DFT results

Compound  Space group  System  Functional  Result  experiment
hexagonal close-packed Ti  -  +4.5% shear strain between [0001] and [11-20]  PBEsol  calculated band gap 0.00 eV  unstrained Ti (P63/mmc): band gap = 0 eV (a metal, no gap)
FePt6Zn  #123  -  MS-PBEl  net moment 0.53 μB per atom  -
In2Al2BP5  #8  +1.2% biaxial strain in the (010) plane  SCAN+rVV10  calculated band gap 0.97 eV  -
InAl5P2As4  P3m1  -1% biaxial strain in the (0001) plane  PBEsol  onset of strong absorption (10 per μm) 2.509 eV; reflectance at 589 nm 33.75 %; refractive index at 589 nm 3.769; extinction coefficient at 589 nm 0.114; refractive index at 193 nm 1.202; extinction coefficient at 193 nm 2.652  -